1. In4GaAs5 (I-4): PBEsol B_0 58 GPa
2. Nb2WSi2 (P4/mbm): PBEsol B_0 227 GPa
3. Ca2CuAu (Cmmm): r2SCAN B_0 48 GPa
4. Pt2PdCu3 (P4/mmm): MACE-MPA-0 (machine-learned potential) B_0 158 GPa
5. CsRbAg6S4 (C2/m): MACE-MPA-0 (machine-learned potential) B_0 14 GPa
6. Ta2WMo2 (Fmm2): PET-MAD-S 1.6 (machine-learned potential) B_0 181 GPa
7. Ba3Ag7In2 (R-3m): PET-OMat-S (machine-learned potential) B_0 33 GPa
8. CsRbLa2O4 (P-6m2): SevenNet-l3i5 (machine-learned potential) B_0 63 GPa
9. TiOsRuSi (F-43m): PET-MAD-S 1.6 (machine-learned potential) B_0 233 GPa
10. Mg6In2Ga (P-62m): PET-OMat-S (machine-learned potential) B_0 42 GPa
11. BaPdGe (P213): PBEsol B_0 64 GPa
12. Sc6PtSeS (P-6): PBEsol B_0 90 GPa
13. Ba2Sn2S5O (I4/mmm): SevenNet-l3i5 (machine-learned potential) B_0 62 GPa
14. MgHg2SSe2 (P1): PET-OMat-S+D3(BJ) (machine-learned potential) B_0 50 GPa
15. InBP2 (R3m): PBEsol B_0 85 GPa
16. Sc5Sb3AsS (Imm2): MACE-MPA-0 (machine-learned potential) B_0 68 GPa
17. Na2ScO6I (R-3): PBEsol B_0 125 GPa
18. Hg5S3Se2 (C2): PET-OMAD-S+D3(BJ) (machine-learned potential) B_0 59 GPa
19. InSe3 (P1): PET-OMat-S+D3(BJ) (machine-learned potential) B_0 21 GPa
20. Y4SiSe3 (I4/mmm): PBEsol B_0 82 GPa
21. Sc4Li3AgSe8 (I-4): PET-OMat-S (machine-learned potential) B_0 55 GPa
22. IrCo2 (P-6m2): PBEsol (remark: not the ground state) B_0 261 GPa
23. HfZrCSb (P-3m1): MACE-MPA-0 (machine-learned potential) B_0 166 GPa
24. CaAuZn2Ga (Fmm2): PET-MAD-S 1.6 (machine-learned potential) B_0 72 GPa